Relaxed structures from a DFT study of a Ga vacancy near the interface of SiO2 on the polar faces of Al0.25Ga0.75N

They can include metastable forms and reference structures, such as a clean host or a free molecule. Learned potentials proposed many of the starting structures, and made any amorphous part.

A periodic cell (Al20Ga58H6N75O73Si33, charge -3), relaxed in HSE06:
265
Lattice="11.4786 0 0 -0.4415 11.4701 0 0.8757 -0.6175 24.9292" pbc="T T T"
N 2.281 8.839 0.425
N 8.479 7.188 0.47
N 9.382 4.157 0.646
N 4.603 11.059 0.576
N 6.225 4.89 0.715
N 3.279 5.709 0.688
N 0.145 6.442 0.677
N 5.407 7.93 0.664
N 7.204 1.902 0.845
N 1.019 3.386 0.827
N 10.738 9.566 0.816
N 7.761 10.325 0.812
N 1.857 0.409 0.854
N 10.354 1.14 0.904
N 4.115 2.69 0.943
Ga 8.013 5.41 1.245
Ga 10.28 7.713 1.229
Ga 4.076 9.295 1.221
Ga 3.723 0.844 1.326
Ga 11.136 4.692 1.322
Ga 1.905 7.025 1.26
Ga 7.201 8.514 1.306
Al 1.032 10.06 1.285
Ga 6.773 0.087 1.356
Ga 8.988 2.396 1.399
Ga 2.77 3.97 1.423
Al 5.001 6.168 1.363
Al 9.465 10.857 1.417
Al 0.572 1.653 1.46
Ga 5.891 3.168 1.494
N 11.146 4.682 3.243
N 8.01 5.446 3.203
N 4.981 6.212 3.242
N 1.956 7.009 3.219
N 10.252 7.716 3.178
N 7.132 8.484 3.225
N 4.08 9.225 3.195
N 1.083 9.978 3.178
N 6.744 0.09 3.281
N 3.703 0.851 3.276
N 0.604 1.64 3.306
N 8.946 2.405 3.32
N 2.786 3.996 3.34
N 9.415 10.799 3.268
N 5.886 3.204 3.388
Ga 10.75 9.502 3.846
Ga 1.925 0.321 3.885
Ga 10.292 1.122 3.925
Ga 1.005 3.438 3.943
Ga 9.367 4.211 3.922
Al 6.297 4.975 3.92
Al 3.242 5.747 3.91
Ga 0.142 6.471 3.864
Ga 8.486 7.218 3.896
Al 5.399 7.98 3.862
Al 2.358 8.75 3.882
Ga 7.634 10.272 3.913
Ga 4.551 11.014 3.928
Ga 7.186 1.875 3.977
Ga 4.103 2.656 3.956
N 5.372 8.011 5.735
N 1.912 0.332 5.813
N 10.284 1.116 5.836
N 9.425 4.212 5.829
N 6.286 4.971 5.78
N 3.203 5.745 5.793
N 0.173 6.424 5.79
N 8.49 7.243 5.805
N 2.368 8.725 5.788
N 10.736 9.527 5.754
N 7.593 10.318 5.826
N 7.16 1.843 5.891
N 4.089 2.642 5.875
N 0.974 3.437 5.855
N 4.57 10.998 5.873
Al 11.15 4.693 6.445
Al 1.889 6.963 6.431
Ga 1.006 10.009 6.45
Ga 9.386 10.776 6.431
Al 6.746 0.08 6.494
Ga 3.677 0.835 6.484
Ga 0.577 1.621 6.453
Ga 8.952 2.417 6.468
Ga 5.878 3.207 6.516
Ga 2.756 3.954 6.462
Ga 4.993 6.243 6.504
Ga 10.271 7.731 6.453
Ga 7.152 8.495 6.538
Al 4.12 9.229 6.456
Ga 8.054 5.479 6.573
N 11.154 4.64 8.314
N 1.932 6.918 8.319
N 10.448 7.791 8.271
N 6.716 0.141 8.37
N 3.635 0.872 8.435
N 0.605 1.579 8.381
N 8.959 2.353 8.366
N 5.789 3.203 8.45
N 2.777 3.9 8.39
N 7.948 5.229 8.39
N 6.943 8.609 8.368
N 4.09 9.214 8.35
N 1.025 10.102 8.397
N 9.38 10.768 8.351
N 5.029 6.226 8.477
Ga 10.263 1.083 8.944
Al 4.078 2.664 8.95
Ga 11.52 6.456 8.92
Ga 2.316 8.733 8.878
Al 1.897 0.361 8.965
Ga 7.177 1.923 9.011
Ga 0.986 3.391 9.018
Ga 9.348 4.194 9.008
Ga 3.265 5.674 9.028
Ga 10.667 9.462 8.98
Ga 7.598 10.22 8.979
Ga 4.551 10.994 8.989
Al 6.33 4.957 9.125
Al 5.425 7.998 9.12
N 4.047 2.68 10.805
N 0.137 6.439 10.835
N 2.301 8.687 10.837
N 1.901 0.353 10.913
N 10.261 1.111 10.856
N 9.402 4.088 10.925
N 7.622 10.282 10.913
N 7.228 1.905 10.958
N 0.968 3.287 10.966
N 3.179 5.708 11.026
N 10.709 9.554 10.967
N 4.494 10.981 11.001
N 6.283 4.917 11.106
Al 1.833 6.935 11.149
N 5.324 8.05 11.115
Ga 3.703 0.911 11.296
Ga 1.016 10.006 11.292
N 8.558 7.217 11.38
Ga 9.363 10.814 11.415
Ga 6.753 0.109 11.517
Al 0.501 1.53 11.516
Al 8.988 2.373 11.545
Ga 11.153 4.659 11.482
Ga 5.812 3.085 11.582
Ga 2.713 3.877 11.652
Ga 8.154 5.429 11.693
Ga 7.24 8.483 11.685
Al 3.934 9.262 11.658
Ga 4.971 6.217 11.778
Ga 10.318 7.709 11.761
O 11.728 0.951 13.146
O 5.216 2.148 13.109
H 11.057 7.973 13.129
O 9.338 2.136 13.239
H 2.749 3.771 13.182
O 11.32 5.084 13.243
O 2.967 9.434 13.188
O 6.944 0.033 13.303
O 8.628 5.007 13.448
O 7.396 8.992 13.48
O 4.938 6.153 13.641
O 9.082 11.051 13.764
Si 10.314 1.069 13.922
Si 7.487 10.477 14.026
Si 10.033 5.16 14.183
Si 5.299 2.354 14.693
Si 3.142 9.257 14.789
O 6.406 3.531 14.936
Si 4.244 6.336 15.067
O 10.033 6.548 15.097
O 3.467 7.739 15.147
O 4.373 10.232 15.081
O 3.796 2.704 15.2
O 10.251 4.043 15.341
O 3.064 5.224 15.287
O 10.687 1.461 15.458
O 6.981 10.564 15.582
O 5.741 1.137 15.659
O 1.24 3.209 15.731
Si 2.763 3.743 15.847
O 1.873 9.585 15.784
Si 5.466 11.034 15.924
Si 11.15 2.922 16.017
O 7.82 5.554 16.054
Si 7.221 4.036 16.218
Si 9.007 6.666 16.309
O 5.224 6.374 16.405
O 8.673 8.258 16.57
O 10.926 9.694 16.699
O 8.268 2.946 16.798
Si 0.998 9.43 17.135
O 3.075 3.798 17.42
O 6.124 4.158 17.418
Si 9.485 9.396 17.395
O 5.077 10.662 17.447
O 10.758 2.965 17.609
O 8.603 10.726 17.726
Si 5.728 5.678 17.79
O 9.588 6.216 17.765
O 1.104 7.985 17.926
Si 9.212 2.926 18.119
O 1.484 10.573 18.208
O 7.037 6.26 18.608
Si 3.2 4.632 18.767
O 4.489 5.616 18.822
O 1.907 5.588 18.936
Si 8.572 5.774 18.946
O 9.902 8.903 18.888
Si 5.465 -0.39 18.988
O 9.005 1.578 18.972
Si 8.532 0.048 19.064
O 8.765 4.165 19.082
O 4.536 0.935 19.159
Si 1.453 7.102 19.261
O 6.966 0.027 19.353
Si 1.73 -0.355 19.729
O 4.518 9.775 19.833
O 3.384 3.46 19.854
O 2.13 1.194 19.952
O 2.69 7.846 19.983
Si 3.602 1.884 20.097
O 11.237 10.885 20.148
Si 10.024 9.834 20.211
O 9.036 6.486 20.314
O 11.685 6.889 20.3
O 8.724 10.761 20.353
Si 3.321 9.136 20.721
O 2.182 10.28 20.78
Si 10.298 7.128 21.09
O 10.185 8.721 21.346
O 4.333 1.913 21.527
O 5.765 -0.251 22.111
O 3.649 8.675 22.245
Si 5.234 1.164 22.613
O 10.154 6.482 22.599
O 6.154 8.637 23.145
O 5.355 4.204 23.197
O 1.569 7.312 23.216
O 10.214 1.928 23.331
O 8.771 4.09 23.333
O 11.477 4.279 23.253
O 2.76 4.719 23.303
O 6.43 1.946 23.37
O 7.415 6.273 23.376
O 8.187 -0.559 23.542
O 1.541 0.871 23.477
O 4.688 6.61 23.516
O 8.741 8.35 23.519
Ga 6.004 10.368 23.544
Si 2.696 8.387 23.551
O 2.002 9.871 23.643
O 10.317 10.371 23.6
O 4.109 0.665 23.738
Ga 7.014 3.725 23.721
Ga 1.191 5.571 23.67
Si 8.966 6.772 23.673
Si 10.201 3.466 23.768
Si 4.206 5.08 23.826
Si 6.155 7.238 23.828
Ga 11.274 0.606 23.873
Si 2.703 -0.055 24.036
Si 8.85 9.87 23.985
H 1.928 2.74 24.734
H 11.565 9.045 24.727
H 8.037 1.251 24.752
H 5.08 2.107 24.862

A periodic cell (Al40Ga117H12N150O146Si66, charge +1), relaxed in HSE06:
531
Lattice="11.0371 11.4701 0 -11.9201 11.4701 0 0.8757 -0.6175 24.9292" pbc="T T T"
N -2.981 7.175 0.493
N -9.171 8.834 0.456
N 2.304 8.834 0.458
N -3.422 18.645 0.496
N -6.85 11.06 0.6
N 4.627 11.06 0.598
N -2.072 4.155 0.695
N 3.297 5.713 0.73
N 0.165 6.442 0.718
N -6.053 7.93 0.699
N 5.425 7.931 0.699
N -2.514 15.624 0.698
N 2.858 17.182 0.73
N -0.274 17.912 0.72
N -5.677 16.359 0.757
N 5.802 16.36 0.755
N -1.102 1.135 0.939
N 1.039 3.392 0.86
N -0.719 9.56 0.855
N -3.691 10.318 0.859
N 7.786 10.318 0.861
N -10.032 11.884 0.878
N 1.446 11.881 0.881
N -1.544 12.601 0.942
N -4.693 13.371 0.879
N 6.787 13.373 0.88
N 0.599 14.859 0.86
N -1.158 21.03 0.854
N -7.783 14.162 0.962
N 3.697 14.16 0.964
Ga -1.182 7.709 1.236
Ga -7.379 9.298 1.221
Ga 4.095 9.299 1.219
Ga -1.621 19.18 1.234
Ga -0.321 4.696 1.345
Ga -3.446 5.406 1.253
Ga 1.924 7.03 1.273
Ga -4.255 8.507 1.31
Ga 7.222 8.509 1.308
Al -10.417 10.063 1.279
Al 1.057 10.061 1.286
Ga -8.169 12.315 1.319
Ga 3.308 12.314 1.321
Ga -0.759 16.163 1.339
Ga -3.888 16.874 1.251
Ga 1.488 18.501 1.269
Ga -2.462 2.392 1.412
Ga 2.791 3.971 1.432
Al 5.02 6.17 1.378
Al -1.987 10.851 1.442
Al 9.493 10.857 1.433
Ga -5.123 11.55 1.357
Ga 6.353 11.554 1.353
Ga -2.905 13.858 1.411
Ga 2.352 15.439 1.432
Al 4.583 17.641 1.381
Al 0.598 1.653 1.462
Al 0.156 13.12 1.464
Ga -6.009 14.636 1.505
Ga 5.472 14.639 1.508
N -3.439 5.45 3.244
N -1.201 7.72 3.217
N -7.366 9.228 3.226
N 4.11 9.228 3.224
N 1.107 9.982 3.206
N -1.64 19.191 3.222
N 0.671 21.454 3.2
N 0.633 1.645 3.327
N -0.305 4.691 3.292
N 5.008 6.218 3.279
N 1.976 7.013 3.263
N -4.314 8.484 3.261
N 7.165 8.484 3.266
N -2.029 10.793 3.316
N 9.451 10.799 3.307
N -5.141 11.558 3.309
N 6.335 11.561 3.306
N -8.187 12.325 3.293
N 3.291 12.324 3.295
N 0.191 13.113 3.328
N -0.743 16.157 3.287
N -3.88 16.921 3.251
N 4.571 17.689 3.283
N 1.54 18.484 3.259
N 2.812 3.998 3.368
N -2.942 13.873 3.356
N 8.537 13.876 3.357
N -6.007 14.674 3.418
N 5.473 14.676 3.42
N 2.372 15.467 3.367
Ga -1.127 20.981 3.843
Ga 1.034 3.438 3.946
Ga -2.083 4.212 3.924
Al 3.264 5.75 3.909
Ga 0.167 6.482 3.874
Ga -2.961 7.222 3.893
Al -6.049 7.989 3.864
Al 5.421 7.987 3.855
Al 2.387 8.759 3.883
Ga -0.691 9.499 3.86
Ga -3.814 10.272 3.914
Ga 7.668 10.284 3.901
Ga -6.899 11.02 3.918
Ga 4.579 11.019 3.919
Ga -9.963 11.8 3.873
Ga 1.515 11.795 3.875
Ga -1.59 12.591 3.926
Ga 9.889 12.597 3.926
Ga -7.795 14.125 3.946
Ga 3.687 14.124 3.947
Ga 0.597 14.904 3.945
Ga -2.519 15.675 3.914
Al -5.602 16.445 3.911
Al 5.885 16.447 3.92
Al 2.829 17.219 3.908
Ga -0.263 17.947 3.858
Ga -3.401 18.693 3.881
Al 1.95 20.23 3.881
Ga -4.706 13.342 3.968
Ga 6.773 13.345 3.969
N 3.237 5.757 5.817
N -2.951 7.248 5.847
N -6.058 8.028 5.778
N 5.414 8.023 5.769
N 2.409 8.739 5.814
N -0.698 9.512 5.81
N -9.975 11.814 5.822
N 1.504 11.809 5.824
N -5.598 16.447 5.809
N 5.89 16.445 5.816
N 2.8 17.225 5.812
N -0.243 17.916 5.838
N 1.967 20.211 5.813
N -1.135 20.996 5.794
N 0.999 3.445 5.879
N -2.033 4.216 5.873
N 0.19 6.453 5.851
N -3.851 10.31 5.873
N 7.635 10.317 5.863
N -6.875 11.01 5.886
N 4.606 11.005 5.89
N -1.594 12.582 5.864
N 9.884 12.584 5.865
N -4.724 13.313 5.907
N 6.756 13.31 5.906
N -7.802 14.122 5.888
N 3.679 14.118 5.889
N 0.561 14.912 5.879
N -2.469 15.683 5.865
N -3.388 18.721 5.869
Al -0.291 4.698 6.449
Al 1.928 6.984 6.417
Ga 7.174 8.518 6.439
Al -7.328 9.255 6.446
Al 4.144 9.254 6.447
Ga 1.059 10.032 6.449
Ga -2.042 10.778 6.441
Ga 9.441 10.785 6.439
Ga -2.931 13.863 6.448
Ga 2.347 15.428 6.449
Al -0.727 16.164 6.44
Al 1.499 18.453 6.414
Ga -1.594 19.22 6.391
Ga 0.625 21.508 6.447
Ga 0.623 1.624 6.467
Ga 2.782 3.959 6.451
Ga -3.393 5.466 6.512
Ga 5.011 6.249 6.497
Ga -1.172 7.744 6.455
Ga -4.298 8.508 6.491
Al -5.149 11.557 6.48
Al 6.33 11.56 6.48
Ga -8.215 12.312 6.473
Ga 3.263 12.31 6.475
Ga 0.182 13.089 6.465
Ga 8.546 13.871 6.451
Ga -6.022 14.657 6.48
Ga 5.461 14.66 6.482
Ga -3.836 16.93 6.465
Ga 4.579 17.719 6.494
N -0.291 4.668 8.334
N 1.929 6.963 8.324
N -0.728 16.132 8.333
N 1.513 18.428 8.323
N -1.355 19.334 8.313
N 0.655 1.578 8.415
N 2.81 3.918 8.389
N -1.199 7.771 8.403
N 6.946 8.649 8.383
N -7.292 9.232 8.363
N 4.172 9.232 8.368
N -10.389 10.109 8.418
N 1.066 10.095 8.418
N -2.036 10.762 8.378
N 9.448 10.771 8.385
N -5.154 11.578 8.379
N 6.324 11.586 8.382
N -8.24 12.355 8.43
N 3.238 12.353 8.432
N 0.215 13.044 8.412
N -2.935 13.839 8.372
N 8.541 13.857 8.372
N -6.059 14.689 8.44
N 5.429 14.702 8.438
N 2.375 15.389 8.387
N -3.956 16.667 8.394
N -3.437 5.446 8.465
N -6.406 6.248 8.49
N 5.052 6.244 8.506
N -4.339 8.483 8.457
Ga 0.115 6.462 8.934
Ga 2.367 8.761 8.915
Al -7.81 14.14 8.936
Al 3.683 14.145 8.933
Ga 1.952 20.235 8.913
Ga 1.031 3.392 9.032
Ga -2.058 4.17 9.011
Ga 3.256 5.68 9.03
Ga -3.815 10.28 8.995
Ga 7.683 10.33 9.024
Ga -6.911 11.042 9.019
Ga 4.565 11.043 9.026
Al 1.522 11.837 9.042
Al -9.95 11.852 9.048
Ga -1.599 12.555 8.967
Ga 9.874 12.587 8.97
Ga -4.709 13.374 9.02
Ga 6.771 13.394 9.017
Ga 0.609 14.847 9.033
Ga -2.46 15.594 9.03
Ga 2.859 17.147 9.026
Ga -0.27 17.89 8.954
Ga -2.961 7.241 9.099
Al -6.047 8.008 9.144
Ga -0.701 9.534 9.071
Al 5.888 16.424 9.131
Ga -1.109 21.084 9.114
Al 5.354 7.985 9.194
Al -5.671 16.401 9.172
N -7.832 14.195 10.773
N 3.648 14.195 10.769
N 1.925 20.16 10.849
N -2.041 4.105 10.92
N 0.155 6.486 10.857
N 2.358 8.688 10.852
N -3.779 10.291 10.912
N 7.704 10.288 10.932
N -1.615 12.581 10.869
N 9.859 12.582 10.872
N -2.479 15.568 10.929
N -0.266 17.952 10.867
N 0.992 3.308 10.977
N 3.2 5.725 11.016
N -2.941 7.243 11.039
N -6.944 11.024 11.01
N 4.537 11.021 11.016
N -9.922 11.862 10.998
N 1.556 11.857 10.994
N -4.662 13.385 10.97
N 6.817 13.388 10.966
N 0.552 14.777 10.979
N 2.775 17.189 11.006
N -6.13 8.078 11.137
N -0.651 9.578 11.07
N -5.62 16.395 11.11
N 5.878 16.402 11.093
N -1.076 21.063 11.095
Al 1.87 6.954 11.178
N 5.333 8.074 11.16
Al 1.46 18.424 11.172
N -3.361 18.704 11.368
Ga -0.281 4.673 11.519
Ga -2.044 10.827 11.542
Ga -5.12 11.577 11.513
Ga 6.351 11.596 11.521
Ga -8.115 12.469 11.497
Ga 3.364 12.472 11.495
Al -2.891 13.822 11.549
Al 8.585 13.843 11.544
Ga -0.715 16.134 11.531
Al 0.55 1.539 11.551
Ga 2.744 3.888 11.646
Al -7.524 9.333 11.643
Ga -10.272 10.061 11.602
Ga 1.17 10.052 11.562
Ga 9.438 10.84 11.578
Al 0.11 13.002 11.551
Ga -6.106 14.533 11.585
Ga 5.381 14.556 11.572
Ga 2.315 15.36 11.642
Ga -3.313 5.407 11.656
Ga -1.146 7.736 11.735
Ga -4.255 8.541 11.677
Ga 7.177 8.58 11.722
Al 3.927 9.344 11.671
Ga -3.777 16.807 11.686
Ga 4.956 6.209 11.825
Ga 4.541 17.686 11.798
Ga -1.5 19.226 11.767
O -6.859 13.457 13.035
O 4.625 13.464 13.024
O -8.819 9.746 13.101
O 2.694 9.726 13.113
O 0.234 0.933 13.161
H 2.809 3.783 13.169
O -0.203 12.4 13.162
O -2.587 13.603 13.236
O 8.884 13.606 13.233
H 2.35 15.263 13.166
O -0.096 5.145 13.253
H -0.933 7.85 13.252
O -4.978 11.411 13.282
O 6.504 11.438 13.289
O -0.582 16.634 13.256
H -1.254 19.35 13.287
O -2.78 5.252 13.368
O -3.958 8.924 13.443
O -3.271 16.633 13.403
O 7.483 8.947 13.484
O 4.978 6.052 13.643
O 4.525 17.515 13.623
O -2.398 11.04 13.72
O 9.081 11.046 13.72
Si -1.614 12.543 13.948
Si 9.863 12.559 13.949
Si -3.986 10.413 14.033
Si 7.486 10.445 14.054
Si -1.397 5.236 14.185
Si -1.874 16.684 14.202
Si -6.733 13.74 14.65
Si 4.753 13.753 14.636
O 2.82 19.17 14.611
O 3.271 7.695 14.653
Si -8.492 9.278 14.681
Si 3.009 9.276 14.696
O -5.562 14.881 14.788
O 5.935 14.884 14.769
O 4.397 10.044 14.926
O -7.108 10.05 14.907
Si 4.13 6.353 14.982
Si 3.682 17.83 14.959
O -8.207 14.177 15.146
O 3.281 14.203 15.128
O -1.889 18.024 15.145
O -1.318 3.998 15.214
O 2.99 5.22 15.235
O -1.391 6.547 15.169
O -1.75 15.471 15.245
O 2.537 16.706 15.236
O -0.844 1.459 15.48
O -4.573 10.473 15.55
O -1.281 12.921 15.478
O 6.916 10.523 15.572
O -6.324 12.48 15.556
O 5.138 12.495 15.556
O 1.149 3.234 15.694
O 0.714 14.697 15.69
Si 2.68 3.745 15.828
O -9.611 9.538 15.815
O 1.886 9.553 15.822
Si 2.242 15.224 15.821
O -3.734 5.589 15.883
Si -6.118 10.912 15.852
Si 5.361 10.934 15.868
O -4.2 17.055 15.901
Si -0.416 2.952 16.012
Si -0.847 14.407 16.019
Si -4.817 15.537 16.081
Si 6.673 15.547 16.062
O -6.453 6.581 16.328
Si -2.538 6.662 16.284
Si -3.008 18.135 16.29
O 5.031 6.562 16.35
O -2.839 8.259 16.52
O 8.617 8.261 16.532
O -0.557 9.646 16.646
O -1.012 21.104 16.65
O -3.787 14.482 16.737
O 7.686 14.484 16.734
O 5.474 15.746 17.136
Si 0.967 9.391 17.168
O -6.004 15.726 17.168
Si 0.515 20.852 17.166
O -6.601 10.563 17.343
O 2.973 3.794 17.392
Si -2.004 9.385 17.35
Si 9.463 9.382 17.361
O 4.882 10.583 17.358
O 2.534 15.26 17.386
O -0.87 3.05 17.573
O -2.866 10.735 17.624
O 8.612 10.737 17.637
O -1.301 14.499 17.58
Si 5.578 5.752 17.683
O -2.026 6.166 17.737
Si 5.134 17.238 17.658
O -2.471 17.637 17.733
O 1.081 7.934 17.915
O 0.632 19.398 17.915
Si -2.425 2.964 18.073
Si -2.858 14.425 18.075
O -10.057 10.529 18.232
O 1.427 10.536 18.239
O -4.572 6.279 18.481
O 6.911 6.266 18.501
O 4.379 5.628 18.746
Si 2.683 16.076 18.749
O 3.937 17.106 18.723
Si 3.12 4.604 18.758
O -1.599 8.911 18.848
Si -3.064 5.774 18.918
Si -6.552 11.002 18.899
Si 4.929 11.01 18.917
O -3.063 13.049 18.868
O 8.419 13.056 18.868
Si -3.497 17.237 18.924
O -2.052 20.374 18.856
O 1.817 5.536 18.98
Si -3.453 11.496 18.952
Si 8.028 11.504 18.964
O 1.376 17.001 18.975
O -2.915 4.162 19.062
O -7.429 12.353 19.112
O 4.052 12.36 19.128
O -3.338 15.627 19.065
O -5.023 11.373 19.16
O 6.458 11.382 19.179
Si 1.376 7.062 19.278
Si 0.937 18.526 19.277
O 3.379 3.417 19.809
O -7.036 9.721 19.787
O 4.443 9.724 19.794
Si -10.238 11.084 19.759
Si 1.241 11.092 19.765
O 2.947 14.896 19.806
O 2.107 1.157 19.968
O 2.602 7.802 20.021
O 1.663 12.638 19.973
O 2.167 19.264 20.014
Si -8.334 13.312 20.075
Si 3.143 13.321 20.084
Si -1.527 9.839 20.183
Si 9.95 9.837 20.188
O -0.289 10.865 20.187
O 11.189 10.86 20.183
O -2.584 6.493 20.276
O 0.087 6.892 20.266
O -2.82 10.783 20.262
O 8.662 10.788 20.272
O -3.014 17.957 20.28
O -0.347 18.36 20.272
Si -8.212 9.091 20.713
Si 3.264 9.097 20.719
O -9.343 10.241 20.802
O 2.138 10.252 20.809
Si -1.305 7.124 21.047
Si -1.739 18.592 21.052
O -1.448 8.715 21.319
O -1.886 20.183 21.325
O -7.574 13.355 21.496
O 3.896 13.365 21.508
O -6.119 11.22 22.101
O 5.355 11.225 22.101
O -7.838 8.653 22.238
O 3.64 8.657 22.243
O -1.391 6.461 22.555
Si -6.669 12.632 22.596
Si 4.805 12.636 22.601
O -1.827 17.931 22.561
O 5.364 4.206 23.237
O -5.332 8.638 23.181
O 6.15 8.639 23.18
O 4.923 15.677 23.233
O 0.002 4.29 23.299
O 1.565 7.312 23.265
O -0.438 15.758 23.304
O 1.125 18.782 23.265
O -1.263 1.922 23.392
O -2.692 4.105 23.401
O 2.766 4.703 23.356
O -4.079 6.256 23.409
O 7.402 6.257 23.41
O -5.482 13.417 23.377
O -1.705 13.391 23.396
O 5.994 13.418 23.383
O -3.133 15.576 23.404
O 2.325 16.171 23.358
O 1.557 0.871 23.52
Ga -5.449 10.377 23.534
Ga 6.026 10.378 23.532
O 1.115 12.343 23.526
O 4.682 6.617 23.561
O -2.746 8.329 23.584
O 8.735 8.328 23.587
Si 2.71 8.377 23.56
O -1.134 10.344 23.648
O -3.706 10.906 23.595
O 7.77 10.905 23.594
O 4.238 18.087 23.561
Si 2.273 19.845 23.558
Ga 1.205 5.571 23.69
Si -2.522 6.743 23.68
O -9.45 9.86 23.693
O 2.023 9.861 23.693
O 10.343 10.345 23.654
O -7.784 12.127 23.74
O 3.693 12.126 23.746
Ga -4.896 15.188 23.729
Ga 6.583 15.191 23.73
Ga 0.765 17.041 23.689
Si -2.962 18.213 23.682
Si -1.262 3.465 23.807
Si -1.703 14.933 23.809
Ga -0.19 0.592 23.885
Si 4.214 5.08 23.857
Si -5.324 7.236 23.852
Si 6.155 7.237 23.851
Ga -0.632 12.059 23.887
Si 3.774 16.55 23.857
Si -2.606 9.852 24.019
Si 8.87 9.852 24.02
Si -9.19 11.414 24.048
Si 2.287 11.412 24.052
H 1.943 2.756 24.766
H 0.103 9.042 24.765
H -3.853 12.722 24.785
H 7.626 12.728 24.785
H 1.505 14.219 24.765
H -0.337 20.51 24.764
H -6.814 13.579 24.878
H 4.67 13.578 24.881
